DFT results

r²SCAN gives LiAs2PO7 (space group P21) an energy above the lowest-energy combination of other phases of 44 meV per atom.